When a neutral N vacancy defect (site 2 of 4) in ScIn6GaN8 [#12] (periodic cell with 32 atoms) is calculated with optB88-vdW, the calculated occupied-unoccupied gap is 0.000 eV. We ran HSE12 on Ge substituting for Al in In5AlN5As [#156] (sublattice concentration 1/4) and found that its calculated occupied-unoccupied gap is 0.000 eV and its largest single-site spin moment (m_max) is 0.176 Bohr magnetons. We ran DFT-PBEsol on a neutral N vacancy (next to 3 In and 1 Y) in YIn6GaN8 [P-42m] (32-atom cell) and found that its calculated occupied-unoccupied gap is 0.000 eV. We ran DFT-HSE06 on a neutral In vacancy (site 5 of 6) in In2NP [Cm] (36-atom cell) (remark: doubtful: the moment doesn't fit the electron count, so bands are partly filled on this k-mesh) and found that its calculated occupied-unoccupied gap is 0.000 eV, its net magnetic moment of the simulation cell (spin only) is 2.25 Bohr magnetons and its largest single-site spin moment (m_max) is 0.752 Bohr magnetons. We ran DFT-HSE06 on a neutral B vacancy defect in magnesium boronitride [#123] (periodic cell with 56 atoms) and found that its calculated occupied-unoccupied gap is 0.000 eV, its net magnetic moment of the simulation cell (spin only) is 3 Bohr magnetons and its largest single-site spin moment (m_max) is 0.341 Bohr magnetons. When a neutral Sn vacancy defect in PdSnS [#198] (periodic cell with 24 atoms) is calculated with WC, the calculated occupied-unoccupied gap is 0.000 eV. We ran AM05 on Ag2CuAsO4 [#1] and found that its calculated occupied-unoccupied gap is 0.145 eV. When a neutral As-on-Al antisite (site 2 of 2) in Ga2Al3As5 [#5] (periodic cell with 40 atoms) is calculated with DFT-HSE06, the calculated occupied-unoccupied gap is 0.909 eV. When a neutral N vacancy defect (site 2 of 4) in InAlN2 [#31] (periodic cell with 32 atoms) is calculated with DFT-PBEsol, the calculated occupied-unoccupied gap is 0.000 eV. We ran DFT-r2SCAN on Pb2Sn4S3Se3 [#164] and found that its calculated occupied-unoccupied gap is 0.017 eV. When Sb substituting for Te in Hg3Se2Te [#25] (sublattice concentration 1/4) is calculated with DFT-HSE06, the calculated occupied-unoccupied gap is 0.000 eV. We ran DFT-r2SCAN on Mg substituting for Pb in scrutinyite (plumbic oxide) (12.5% Mg doping) and found that its calculated occupied-unoccupied gap is 0.000 eV. When Pb substituting for Cd in Cd2GeAs4 [#62] (sublattice concentration 1/8) is calculated with DFT-PBEsol, the calculated occupied-unoccupied gap is 0.000 eV. When a neutral F vacancy defect (6-fold site) in LaF2I [#166] (periodic cell with 32 atoms) is calculated with PBE0-1/3, the calculated occupied-unoccupied gap is 2.767 eV, the net magnetic moment of the simulation cell (spin only) is 1 Bohr magnetons and the largest single-site spin moment (m_max) is 0.071 Bohr magnetons. We ran DFT-PBEsol on SnGeSi14 [#160] (remark: doubtful: it relaxed to a cell whose proportions differ from the given one's by over 8%) and found that its calculated occupied-unoccupied gap is 0.000 eV. We ran DFT (LDA) on Ge substituting for Ga (site 5 of 6) in Ga6AlN7 [#160] (16.7% Ge doping) and found that its calculated occupied-unoccupied gap is 0.000 eV. When a neutral Al vacancy defect (site 1 of 2) in ScAl4N5 [#119] (periodic cell with 50 atoms) is calculated with DD-r2SCANH, the calculated occupied-unoccupied gap is 1.430 eV, the net magnetic moment of the simulation cell (spin only) is 3 Bohr magnetons and the largest single-site spin moment (m_max) is 0.665 Bohr magnetons. We ran DD-r2SCANH on Ga substituting for Sn in K2SrSnBr6 [#146] (sublattice concentration 1/4) and found that its calculated occupied-unoccupied gap is 2.239 eV, its net magnetic moment of the simulation cell (spin only) is 1 Bohr magnetons and its largest single-site spin moment (m_max) is 0.419 Bohr magnetons. We ran DFT-HSE06 on Ga substituting for Hg (site 1 of 3) in Hg3S2Se [Cc] (1 in 18) and found that its calculated occupied-unoccupied gap is 0.000 eV. When a neutral P-on-Al antisite (3-fold site) in Al2B2P3Sb [#160] (periodic cell with 32 atoms) is calculated with DFT-HSE06, the calculated occupied-unoccupied gap is 0.000 eV. When Pd substituting for B in wurtzite boron monophosphide (sublattice concentration 1/36) is calculated with DFT-HSE06, the calculated occupied-unoccupied gap is 0.000 eV. When W substituting for V in Ca3V2O8 [C2/m] (1 in 8) is calculated with DD-RSH-CAM, the calculated occupied-unoccupied gap is 5.030 eV, the net magnetic moment of the simulation cell (spin only) is 1 Bohr magnetons and the largest single-site spin moment (m_max) is 0.808 Bohr magnetons. We ran DFT-PBEsol on a neutral As vacancy (next to 2 Cd and 6 Zn) in CsCdZn3As3 [Pmm2] (32-atom cell) and found that its calculated occupied-unoccupied gap is 0.000 eV. When P substituting for S (next to 4 Cd) in Cd3Hg2ZnS6 [#156] (sublattice concentration 1/18) is calculated with DFT-PBEsol, the calculated occupied-unoccupied gap is 0.000 eV.